Calculated properties

With PBEsol, we obtain for ordered Sn0.25Ge0.125Si0.625 in P3m1 a lowest zone-centre optic mode frequency (negative when imaginary) of 44.77 1/cm, a mean κ_lat (T = 300 K) of 30.64 W/(m K), a lattice contribution to the thermal conductivity normal to the c axis at 300 K of 36.03 W/(m K), a lattice thermal conductivity in the c direction at 300 K of 19.86 W/(m K) and a directionally averaged lattice thermal conductivity at 300 K without isotope scattering of 33.99 W/(m K).

Calculations on zirconium gallium carbide (Zr2GaC) in R-3m with PBEsol (remark: without LO-TO splitting) yield a maximum zone-center phonon frequency (no LO-TO splitting) of 575 1/cm.

With HISS, we obtain for intermetallic WPd3 in I4/mmm a near-Fermi-level density of states (DOS, window half-width ≈ 0.2 eV) of 0.439 states/eV per atom and a Fermi-surface average of vF of 5.880 10⁵ m/s.

With HSE06, we obtain for GeSb2S2Te2 in R3m (applied [11-20]–[0001] shear of +1.2%) (remark: doubtful: the gap is so narrow that the bands may be crossed or inverted) a theoretical minimum vertical band gap of 0.144 eV.